a TaN(11-20) [P-62m]/orthorhombic Cu2GeTe3(010) stack was studied in r²SCAN+rVV10, where its contact potential equals 0.48 eV.
an orthorhombic Pd2B(101)/monoclinic Pd5B2(100) stack was studied in r²SCAN+rVV10 (remark: the work of separation missed its lab check), where its contact potential equals 0.11 eV.
Fm-3m NbC(100) on Cmcm ZrSi2(010) was studied in r²SCAN+rVV10 (remark: the work of separation missed its lab check), where its contact potential equals -0.49 eV.
Within r²SCAN+rVV10, a hexagonal TaB2(10-12)/hexagonal AuSn(10-11) stack (remark: the work of separation and contact potential missed their lab checks) is found to have a contact potential of -0.36 eV.
Within r²SCAN+rVV10, a fcc Pt(100)/hexagonal Nb3Te4(10-10) stack (remark: the work of separation missed its lab check) is found to have a contact potential of 1.11 eV.
a cubic TiW(100) [bcc (100)]/TiSi2(010) [Cmcm] stack was studied in r²SCAN+rVV10 (remark: the work of separation and contact potential missed their lab checks), where its contact potential equals -1.06 eV.
Within r²SCAN+rVV10, a rhombohedral Ti8C5(01-12)/TaN(11-20) [P-62m] stack is found to have a contact potential of -1.50 eV.